Cu4CaSrSi4 (space group Cmmm, no. 65) by PBEsol → density 5.021 g/cm^3, mean nearest-neighbour distance 2.535 Å, b lattice parameter 9.800 Å, mean bond length at the Sr site for 16-fold coordination 3.163 Å, mean bond length at the Ca site for 16-fold coordination 3.154 Å
Ta2AlLaO8 (space group Cmmm, no. 65) by HSE06 → density 7.292 g/cm^3, mean nearest-neighbour distance 1.970 Å, unit-cell parameter a 6.532 Å, b lattice parameter 7.167 Å, lattice constant c 6.380 Å, average distance from the La site to its 6 nearest neighbors 2.342 Å
Sn2ZrHfSe8 (space group I-4m2, no. 119) by r2SCAN → density 5.710 g/cm^3, mean nearest-neighbour distance 2.567 Å, unit-cell parameter a 8.809 Å, lattice constant c 8.537 Å, average distance from the Se site to its 4 nearest neighbors 2.743 Å
Nb3S5Se (space group P3m1, no. 156) by r2SCAN+D3(BJ) → density 4.816 g/cm^3, mean nearest-neighbour distance 2.485 Å, unit-cell parameter a 3.354 Å, lattice constant c 18.33 Å, average distance from the Nb site to its 6 nearest neighbors 2.493 Å